With vdW-DF-cx, we obtain for CO2 (P42/mnm) (remark: doubtful) a direction-averaged hole mass mh (harmonic mean) of 3.166 m_0.